[ωB97M-V/SMD//B3LYP-D4] aqueous cleavage of the Hf-O bond of HfF3-OSi(OH)3 (a cluster model of a silicate of Hf) by water, hydrolysis in pure H₂O, 3 explicit waters in addition to the reactants (remark: this method missed its lab check; the change with temperature is unreliable; rough, as its top isn't a saddle; the metal has fewer neighbors than in many solids, so may react far more easily than its film; the metal may hold too few waters; ωB97M-V's barriers on metals are below measured ones; forms with a further bridge, which can be much lower, were left out): activation free energy at 80 °C (largest rise from the reactants or any earlier minimum) = 69.3 kJ mol⁻¹, per-bond log10 TST rate (rate in s⁻¹) in water alone at T = 80 °C = 2.6, activation free energy at 160 °C (largest rise from the reactants or any earlier minimum) = 69.6 kJ mol⁻¹, per-bond log10 TST rate (rate in s⁻¹) in water alone at T = 160 °C = 4.6